Q: What does r2SCAN meta-GGA give for pyrite-type SiN2?
A: The total (electronic + ionic) dielectric constant is 10.7.

Q: What does HSE06 hybrid DFT give for Li7NbO6 (P1)?
A: The total (electronic + ionic) dielectric constant is 15.1.

Q: What does r²SCANh give for YSc3O6 (P2_1/m, monoclinic)?
A: The total (electronic + ionic) dielectric constant is 18.8.

Task: estimate the HSEsol result for Mg3ZnTe4 (P-43m, cubic).
Answer: total (electronic + ionic) dielectric constant 7.9

Q: What does r²SCANh give for SrLa2Bi2Mg3O12 (P1, triclinic)?
A: The total (electronic + ionic) dielectric constant is 19.7.

Q: What does HSEsol give for CsMgP (P4/nmm)?
A: The total (electronic + ionic) dielectric constant is 10.7.

Q: What does r2SCAN meta-GGA give for gamma-Ca2SiO4 (Pnma)?
A: The total (electronic + ionic) dielectric constant is 7.6.

Q: What does r²SCANh give for La3Ga5O12 (Ia-3d, cubic)?
A: The total (electronic + ionic) dielectric constant is 13.1.